Simulation summary

Crystal & Space group & Case & Method & Result \\
\hline
corundum-type In2O3 & R-3c, no. 167 & +2% biaxial strain in the (0001) plane, other dimensions held & PET-OMat-S+D3(BJ) (machine-learned potential) & elastic strain energy 12.52 meV atom⁻¹; average in-plane stress (tensile positive) 7.332 GPa \\
GeHf2O6 & C222, no. 21 & -1% biaxial strain in the (100) plane & CHGNet 0.3.0 (machine-learned potential) & elastic strain energy 0.759 meV atom⁻¹; average in-plane stress (tensile positive) -0.551 GPa \\
Al2As2GaP & P3m1, no. 156 & -2.4% biaxial strain in the (0001) plane & DFT (PBEsol) & elastic strain energy 14.03 meV atom⁻¹; average in-plane stress (tensile positive) -4.395 GPa \\
CdZnS2 & P3m1 & +3% biaxial strain in the (0001) plane & Stillinger-Weber (force field) & elastic strain energy 18.55 meV atom⁻¹; average in-plane stress (tensile positive) 4.349 GPa \\
CMoNTi & Cm, no. 8 & -3.6% biaxial strain in the (001) plane & SevenNet-0 (machine-learned potential) & elastic strain energy 30.31 meV atom⁻¹; average in-plane stress (tensile positive) -12.22 GPa \\
Co3CuNi4 & P4mm, no. 99 & -2% uniaxial strain along [100] & EAM (force field) & elastic strain energy 3.152 meV atom⁻¹; stress along the uniaxial loading direction (positive for tension) -4.703 GPa \\
PdPt3Si4 & Amm2 & -1% uniaxial strain along [010] & MACE-MPA-0 (machine-learned potential) & elastic strain energy 0.547 meV atom⁻¹; stress along the uniaxial loading direction (positive for tension) -1.223 GPa \\
Cd2ZnCl6 & P-3m1 & +4.5% uniaxial strain along [11-20], other dimensions held & r2SCAN+D3(BJ) & elastic strain energy 6.566 meV atom⁻¹; stress along the uniaxial loading direction (positive for tension) 2.215 GPa \\
CuAu-ordered AlAs2Ga & - & +1.5% biaxial strain in the (110) plane & GFN1-xTB (tight binding) & elastic strain energy 2.520 meV atom⁻¹; average in-plane stress (tensile positive) 1.149 GPa \\
As3Ga4In3Sb4 & R3m, no. 160 & +3% uniaxial strain along [0001] & MACE-MPA-0+D3(BJ) (machine-learned potential) & elastic strain energy 6.588 meV atom⁻¹; stress along the uniaxial loading direction (positive for tension) 2.444 GPa \\
MgO2Zn & R3m, no. 160 & -1% biaxial strain in the (10-10) plane & DFT (PBE) & elastic strain energy 1.565 meV atom⁻¹; average in-plane stress (tensile positive) -1.894 GPa \\
CrMoO6 & - & sheet, +0.5% biaxial strain in its plane & PET-OMAD-S (machine-learned potential) & elastic strain energy 0.219 meV atom⁻¹; mean in-plane stress (σxx + σyy)/2 (negative in compression) 0.403 N/m \\